Simulation summary

[PBE+D3(BJ)] Sn₂SSe₃ (P3m1, No. 156), N_S center, 1 out of 4: unit-cell edge length a = 3.787 Å, lattice parameter c = 11.44 Å, mean distance between the dopant and its 3 nearest neighbours = 2.209 Å, relative change in volume per atom = -4.316 %
[SevenNet-0 (machine-learned potential)] Fe₅Ni intermetallic (Cmmm, No. 65): lowest optical-branch frequency at the BZ center (negative for an imaginary mode) = 39.94 cm-1